| formula | space group | theory | result |
|---|---|---|---|
| CsTlNbCl6 | C2/c | r²SCAN+rVV10 | density of states effective mass for electrons 7.9 m_e; conduction band effective density of states Nc at 300 K 5.5e+20 per cm³; E(next same-spin CB) − E(lowest CB) 0.00 eV; opposite-spin CB edge relative to the overall CB minimum 0.45 eV; mh 5.1 m_e; effective hole mass for density of states calculations 3.2 m_e |
| TaCoRh₂ | P4/mmm | r²SCAN | density of states at the Fermi level with spin-orbit coupling 0.52 per eV per atom; cohesive energy per atom with spin-orbit coupling (SOC) 6.13 eV/atom |
| AcFeIO₆ | P312 | r²SCAN | in-plane (ab) electron effective mass 2.4 m_e |
| HfPd₂Au₂ | C2/m | r²SCAN | interband ε2 at 3 eV 15; interband ε2 at 5 eV 9.1 |
| RhZnGe | P4/nmm | r²SCAN | optical dielectric constant (real part, 633 nm) -0.44; ε2 at 633 nm 8.8 |
| LaY₂Sb₃ | Immm | r²SCAN+rVV10 | maximum ρλ over the transport axes 97.5 ×10⁻¹⁶ Ω m² |
| Y₂PtGe₂ | P4/mbm | r²SCAN | E_form -1.0 eV/atom |
| FrOH·H₂O | Amm2 | r²SCAN | average volume per atom 13 Å^3/atom |
| Y₄Ni₁₁In₂₀ | C2/m | r²SCAN | volume-normalised absorption cross-section of a small spherical particle in water over 400–700 nm 13 μm²/μm³; volume-normalised absorption cross-section of a small spherical particle in water over 700–1350 nm 5.5 μm²/μm³ |
| Mg₄Au₂In₅ | P2/m | r²SCAN | bandwidth of hyperbolic dispersion 0.00 eV; ⟨ε2^inter⟩ (800–2500 nm) 75 |
| KCuPuSeS₂ | P2₁/m | r²SCAN+rVV10 | average Bader charge of K 0.82 e; average Bader charge of Cu 0.40 e; average Bader charge of Pu 1.89 e; average Bader charge of Se -0.84 e; average Bader charge of S -1.13 e |
| Yb7Ni4InGe12 | P4/m | r²SCAN | EFG tensor eigenvalue Vzz for Ni -2.78 ×10²¹ V/m²; quadrupole asymmetry parameter for nickel 0.43; modulus of the nickel nuclear quadrupole coupling e²Qq/h 10.9 MHz; max. NQR freq. (Ni) 5.61 MHz; EFG tensor eigenvalue Vzz for In -9.09 ×10²¹ V/m²; quadrupole asymmetry parameter for indium 0.00 |